a-SiO$_{2}$ (4.1 OH/nm²), etch step (*O)2Si(OH)2 + H2O(g) → (*O)Si(OH)3 + *OH (H2O breaking the Si-O back bond; once the site has reacted with 1 H2O), Si center with Si-O distances of 1.61, 1.63, 1.63 and 1.63 Å before reaction, 1.63 Å bond cleaved, 1.45 nm² simulation cell by r2SCAN+rVV10 (remark: this method missed its lab check on barriers; one patch of a glass that a learned potential made; one site of one small amorphous model; the surface is metastable, as it has a lower form) => ΔE‡ relative to the adsorbed reactants 1.61 eV, saddle-point energy relative to the separated-reactant asymptote 0.85 eV, backward activation energy E$_{a}$,b 1.11 eV
bare Ru(0001), reaction Mo(NtBu)2(NMe2)2 → Mo(NtBu)2(NMe2)* + NMe2* (Mo(NtBu)2(NMe2)2 = bis(tert-butylimido)bis(dimethylamido)molybdenum), 1.57 nm² cell by optB88-vdW//r2SCAN+rVV10 (remark: r2SCAN+rVV10 missed its lab check on barriers; a higher saddle may lie on the way; the saddle covers only part of the step; the saddle may be that of another motion) => transition-state energy relative to the adsorbed state 0.00 eV, ΔE‡ relative to the separated reactants -3.35 eV, largest barrier from any local minimum along the path 0.11 eV
disordered RuO$_{2}$ on Ru(0001) with an OH density of 3.8 nm⁻² (ruthenium native-oxide model), reaction pyridine → C5H4N* + H* (by C-H scission), 1.57 nm² supercell by RPBE//r2SCAN+rVV10 (remark: r2SCAN+rVV10 missed its lab check on barriers; includes a rearrangement of the surface; its electronic state is in doubt; one patch of a glass that a learned potential made) => transition-state energy relative to the adsorbed state 1.94 eV
YF$_{3}$ (010), ligand transfer F* + SiCl4 → Cl* + SiFCl3, which hands Cl to a top Y atom (originally bonded to 8 F), 1.66 nm² surface cell by HSE06-D3(BJ)//r2SCAN+rVV10 (remark: r2SCAN+rVV10 missed its lab check on barriers) => intrinsic barrier from the adsorbed state 0.72 eV, saddle-point energy relative to the separated reactants 0.12 eV, reverse activation barrier relative to the adsorbed products 1.12 eV, overall energy barrier, desorption included (largest energy rise from any state to any later state) 0.72 eV
a-Al$_{2}$O$_{3}$ (7.2 OH/nm²), reaction O-H* + Ru(EtCp)2 → O-Ru(EtCp)* + EtCpH (Ru(EtCp)2 = bis(ethylcyclopentadienyl)ruthenium) at a full inhibitor layer of acetylacetone (enol) (bound by Hacac + OH* → C5H7O2* + H2O; 3.6 per nm²), 1.11 nm² supercell by optB88-vdW//r2SCAN+rVV10 (remark: not checked against measurements; crowded by its periodic images; from a constrained structure, not a true saddle; one patch of a glass that a learned potential made; the slab has a lower form) => transition-state energy relative to the adsorbed state 4.51 eV
H/O/TiN(111) with a full O layer on the next-layer N sites and an H:O ratio of 1:3, H sitting on O, reaction O-H* + HfCp2Cl2 → O-Hf(C5H5)Cl2* + CpH (HfCp2Cl2 = dichlorobis(cyclopentadienyl)hafnium), 0.93 nm² supercell by optB88-vdW//r2SCAN+rVV10 (remark: r2SCAN+rVV10 missed its lab check on barriers; a structure isn't fully relaxed; the path was followed in a higher electronic state) => transition-state energy relative to the adsorbed state 1.59 eV, ΔE‡ relative to the separated reactants 0.41 eV
AlN(0001) with a mixed 3:1 NH$_{2}$:NH$_{3}$ termination, one group on every top Al atom, reaction Mo(C6H6)2 → Mo(C6H6)* + C6H6, 1.00 nm² supercell by HSE06-D3(BJ)//r2SCAN+rVV10 (remark: r2SCAN+rVV10 missed its lab check on barriers; a lower path may exist; from a constrained structure, not a true saddle; the polar slab has an unscreened field) => transition-state energy relative to the adsorbed state 2.36 eV
H-covered diamond(001)-2×1, reaction CH3(g) + H* → CH4(g) (abstraction by a radical) at a surface C atom, 1.01 nm² surface cell by HSE06-D3(BJ)//r2SCAN+rVV10 (remark: r2SCAN+rVV10 missed its lab check on barriers) => forward reaction barrier from the adsorbed state 0.45 eV, ΔE$_{TS}$ with reactants at infinite separation as reference 0.33 eV, E$_{a}$,rev (from adsorbed products) 0.59 eV, overall activation energy, largest rise from any state to a later one, with desorption included 0.45 eV
Si$_{27}$C$_{18}$O$_{45}$H$_{54}$ supercell representing low-k OSG (SiCOH) with 2 terminal methyls per 3 Si, reaction Si-CH3 + HF → Si-F + CH4 of one molecule with one Si-CH3 bond, for the bond with the lowest-energy transition state found by rev-vdW-DF2 on r2SCAN+rVV10 geometries (remark: barely checked against measurements; the glass is a bond-switching model; probably about 0.2 eV too low, to judge by coupled cluster on molecules) => reaction barrier measured from the molecule's most stable state beside the bond 1.67 eV
(110) surface of silicon with every outermost atom terminated by a single hydrogen atom, etch step (*Si)(*SiH)2SiH + CF2(g) → (*Si)(*SiH)SiH-CF2-*SiH (CF2 inserting into the Si-Si chain bond), 1.25 nm² surface cell by HSE06-D3(BJ)//r2SCAN+rVV10 with a CCSD(T) cluster correction (remark: r2SCAN+rVV10 missed its lab check on barriers) => ΔE‡ relative to the adsorbed reactants 0.82 eV, saddle-point energy relative to the separated-reactant asymptote 0.70 eV, backward activation energy E$_{a}$,b 2.06 eV, overall energy barrier (largest rise from any state to a later one) 0.82 eV
(111) surface of germanium with every outermost atom terminated by a single hydrogen atom, etch step (*Ge)SiH2F + H(g) → *Ge• + SiH3F(g) (H• breaking the last Si-Ge back bond, from the Si side), 1.25 nm² surface cell by r2SCAN+rVV10 (remark: this method missed its lab check on barriers; no saddle was found; semilocal DFT tends to lower or remove radicals' barriers; the barrier from the intact adsorbed state is unknown) => kinetic barrier from the starting point of the reaction pathway 0.00 eV, overall activation energy (maximum energy rise from any state to any later state, desorption included) 0.21 eV
five-coordinate site of GaF$_{3}$(01$\bar{1}$2), ligand transfer F* + Si(CH3)4 → CH3* + SiF(CH3)3, which hands CH3 to a top Ga atom (originally bonded to 5 F), 2.01 nm² surface cell by HSE06-D3(BJ)//r2SCAN+rVV10 (remark: r2SCAN+rVV10 missed its lab check on barriers) => intrinsic barrier from the adsorbed state 0.80 eV, saddle-point energy relative to the separated reactants -0.18 eV, reverse activation barrier relative to the adsorbed products 1.26 eV, overall energy barrier, desorption included (largest energy rise from any state to any later state) 1.39 eV
(100)-oriented Si$_{0.5}$Ge$_{0.5}$ with a 2×1 surface whose dimer atoms each carry one H, etch step (*Ge)2SiH2 → the surface without it + SiH2(g) (SiH2 leaving; once the site has reacted with 1 H2), Si site with initial bond lengths Si-H 1.49, 1.49 Å and Si-Ge 2.38, 2.38 Å, breaking the 2.38 Å bond, 1.22 nm² cell by HSE06-D3(BJ)//r2SCAN+rVV10 with a ωB97M-V cluster correction (remark: r2SCAN+rVV10 missed its lab check on barriers; no saddle was found; one random arrangement of the alloy) => activation energy 4.44 eV
HfO$_{2}$(001) (monoclinic phase, bare surface), etch step *Hf + *OH + HF(g) → *Hf-F + H2O(g) (HF turning OH into H2O; once the site has reacted with 1 HF), 1.06 nm² surface cell by rev-vdW-DF2//r2SCAN+rVV10 (remark: not checked against measurements; a lower path may exist; the surface is metastable, as it has a lower form) => intrinsic barrier from the adsorbed state 0.62 eV, saddle-point energy relative to the separated reactants -0.07 eV, reverse activation barrier relative to the adsorbed products 0.63 eV
Nb$_{2}$O$_{5}$ in non-crystalline form, reaction Nb-O + H2O → Nb-OH + H-O of one molecule with one Nb-O bond, one bond chosen as representative, 2.05 Å long, coordination 7 O at the attacked Nb and 2 Nb at the leaving O, angle at that O 110° by r2SCAN+rVV10 (remark: barely checked against measurements; a learned potential made the glass; other bonds change too; probably about 0.2 eV too low, to judge by coupled cluster on molecules; the search is unsure in glasses with a metal; includes the molecule's move from another atom, where it may react more easily; the attacked bond doesn't fully break) => reaction barrier measured from the molecule's most stable state beside the bond 1.54 eV
bare tantalum(110), reaction aniline → C6H6N* + H* (by C-H scission), 1.23 nm² supercell by rev-vdW-DF2//r2SCAN+rVV10 (remark: r2SCAN+rVV10 missed its lab check on barriers) => transition-state energy relative to the adsorbed state 0.49 eV, ΔE‡ relative to the separated reactants -2.66 eV
Cl-covered Si(001)-2×1, with one C atom just under the site, reaction H(g) + Cl* → HCl(g) (abstraction by a radical) at a surface Si atom, 2.36 nm² cell by HSE06-D3(BJ)//r2SCAN+rVV10 (remark: r2SCAN+rVV10 missed its lab check on barriers) => forward reaction barrier from the adsorbed state 0.40 eV, ΔE$_{TS}$ with reactants at infinite separation as reference 0.38 eV, E$_{a}$,rev (from adsorbed products) 0.92 eV, overall activation energy, largest rise from any state to a later one, with desorption included 0.40 eV
bare molybdenum(110), reaction SiMe3(NHSiMe3) → hmds* + H* (by N-H scission; SiMe3(NHSiMe3) = hexamethyldisilazane), 1.12 nm² supercell by RPBE//r2SCAN+rVV10 (remark: r2SCAN+rVV10 missed its lab check on barriers) => transition-state energy relative to the adsorbed state 0.87 eV, ΔE‡ relative to the separated reactants 1.81 eV
amorphous InGaZnO4 with 6.9 OH per nm², reaction O-H* + SiHCl3 → O-SiHCl2* + HCl (first ligand exchange), 1.16 nm² cell by RPBE//r2SCAN+rVV10 (remark: r2SCAN+rVV10 missed its lab check on barriers; a higher saddle may lie on the way; one patch of a glass that a learned potential made; other bonds change too) => barrier height ΔE‡ referenced to the adsorbed reactant state -0.50 eV, overall activation energy (maximum energy increase from any state to any later state, including desorption) 0.66 eV
a-Si$_{3}$N$_{4}$ surface bearing 4.3 NH$_{2}$ groups and 4.3 NH groups per nm², reaction C2H2N3* + H2 → triazole + H* at a full inhibitor layer of 1,2,4-triazole (bound by triazole + NH2* → C2H2N3* + NH3; 3.4 per nm²), 1.16 nm² supercell by rev-vdW-DF2//r2SCAN+rVV10 (remark: r2SCAN+rVV10 missed its lab check on layers' densities and losses; its edge-sharing tetrahedra may be unusually reactive; one patch of a glass that a learned potential made; the slab has a lower form) => transition-state energy relative to the adsorbed state 2.88 eV, ΔE‡ relative to the separated reactants 2.78 eV, ΔE$_{r}$ for non-interacting reactants going to non-interacting products 0.81 eV
GaN(10$\bar{1}$0) surface with one OH on every surface Ga atom and one H on every surface N atom, etch step *Ga + *OH + HBr(g) → *Ga-Br + H2O(g) (HBr turning OH into H2O), 0.99 nm² surface cell by HSE06-D3(BJ)//r2SCAN+rVV10 (remark: not checked against measurements; a higher saddle may lie on the way; the saddle covers only a later part of the step) => kinetic barrier from the starting point of the reaction pathway 0.32 eV, saddle-point energy relative to the separated-reactant asymptote -0.82 eV, overall activation energy (maximum energy rise from any state to any later state, desorption included) 0.66 eV
H-terminated Si(001)-(2×1) with one subsurface P atom directly below the reaction site, reaction PH3(g) + H* → PH2* + H2(g) (exchange with a surface group; the two bonds swap partners) at a surface Si atom, 2.36 nm² surface cell by rev-vdW-DF2//r2SCAN+rVV10 (remark: not checked against measurements) => forward reaction barrier from the adsorbed state 1.86 eV, ΔE$_{TS}$ with reactants at infinite separation as reference 1.64 eV, E$_{a}$,rev (from adsorbed products) 1.99 eV, overall activation energy, largest rise from any state to a later one, with desorption included 1.86 eV
bare Pt(111), reaction Ru(PhEt)(Et-chd) → C16H21Ru* + H* (by C-H scission; Ru(PhEt)(Et-chd) = (1-ethyl-1,4-cyclohexadiene)(ethylbenzene)ruthenium), 1.07 nm² cell by rev-vdW-DF2//r2SCAN+rVV10 (remark: r2SCAN+rVV10 missed its lab check on barriers; crowded by its periodic images; its electronic state is in doubt; the adsorbed molecule has a nearly broken bond) => transition-state energy relative to the adsorbed state 0.88 eV
a-TiO$_{2}$ (4.1 OH/nm²), reaction O-H* + MoOCl4 → O-MoOCl3* + HCl, 1.46 nm² supercell by r2SCAN+rVV10 (remark: this method missed its lab check on barriers; a lower path may exist; one patch of a glass that a learned potential made) => transition-state energy relative to the adsorbed state 0.56 eV, ΔE‡ relative to the separated reactants -0.69 eV
hydroxylated monoclinic ZrO$_{2}$($\bar{1}$11) with 4.5 bridging OH/nm², reaction (O)2Zr(NEtMe)2* + H2O → (O)2Zr(NEtMe)(OH)* + HNEtMe (co-reactant's ligand exchange; following O-H* + Zr(NEtMe)4 → O-Zr(NEtMe)3* + HNEtMe and then O-H* + O-Zr(NEtMe)3* → (O)2Zr(NEtMe)2* + HNEtMe; the grafted Zr is bonded to four O of the surface), 1.33 nm² surface cell by RPBE//r2SCAN+rVV10 (remark: r2SCAN+rVV10 missed its lab check on barriers; the reference surface relaxed to a lower form) => barrier height with respect to an intermediate 0.14 eV, ΔE$_{TS}$ with reactants at infinite separation as reference -0.27 eV, reverse barrier height with respect to an intermediate 0.30 eV, overall activation energy, largest rise from any state to a later one, with desorption included 1.09 eV
bare tungsten(110), reaction RuCpEt(CO)2 → C9H9O2Ru* + H* (by C-H scission; RuCpEt(CO)2 = dicarbonyl(cyclopentadienyl)(ethyl)ruthenium), 1.13 nm² supercell by rev-vdW-DF2//r2SCAN+rVV10 (remark: r2SCAN+rVV10 missed its lab check on barriers) => transition-state energy relative to the adsorbed state 0.17 eV, ΔE‡ relative to the separated reactants -3.73 eV
bare cobalt(0001), reaction WCl5 → WCl4* + Cl*, 0.84 nm² supercell by RPBE//r2SCAN+rVV10 (remark: r2SCAN+rVV10 missed its lab check on barriers; its electronic state is in doubt) => transition-state energy relative to the adsorbed state 0.08 eV
B/P co-doped amorphous silica (3 B and 2 P per 14 Si, Si$_{28}$B$_{6}$P$_{4}$O$_{75}$ supercell), reaction P-O + H2O → P-OH + H-O of one molecule with one P-O bond, attack on P with 4 O ligands, at one bond of length 1.58 Å selected for a low TS, leaving O attached to 1 P and 1 Si at 131° relative to the bond by rev-vdW-DF2 on r2SCAN+rVV10 geometries (remark: barely checked against measurements; the glass is a bond-switching model; other bonds change too; probably about 0.2 eV too low, to judge by coupled cluster on molecules; the highest of 3 saddles; the H passes by way of another atom; includes the molecule's move from another atom, where it may react more easily; a higher saddle may lie on the way) => reaction barrier measured from the molecule's most stable state beside the bond 1.15 eV
bare β-Ga2O3(010), ligand transfer O* + NbF5 → O-NbF4* + F*, which hands F to a top Ga atom (originally bonded to 3 O), 1.37 nm² cell by HSE06-D3(BJ)//r2SCAN+rVV10 (remark: not checked against measurements; a higher saddle may lie on the way; a ligand has nearly transferred in the adsorbed state; the saddle may be that of another motion; the surface is metastable, as it has a lower form) => intrinsic barrier from the adsorbed state 0.17 eV
amorphous Si$_{2}$N$_{2}$O (1.7 NH$_{2}$/nm², 3.4 OH/nm², 3.4 NH/nm²), reaction N-H* + SiHCl3 → N-SiHCl2* + HCl, 1.18 nm² supercell by rev-vdW-DF2//r2SCAN+rVV10 (remark: r2SCAN+rVV10 missed its lab check on barriers; includes a surface proton's move; its edge-sharing tetrahedra may be unusually reactive; one patch of a glass that a learned potential made; the slab has a lower form) => transition-state energy relative to the adsorbed state 0.50 eV
ZnF2(110), ligand transfer F* + Si(CH3)4 → CH3* + SiF(CH3)3, which hands CH3 to a top Zn atom (originally bonded to 5 F), 1.65 nm² cell by ωB97M-V//r2SCAN+rVV10 (remark: r2SCAN+rVV10 missed its lab check on barriers) => intrinsic barrier from the adsorbed state 1.75 eV, saddle-point energy relative to the separated reactants 0.84 eV, reverse activation barrier relative to the adsorbed products 1.33 eV, overall energy barrier, desorption included (largest energy rise from any state to any later state) 1.75 eV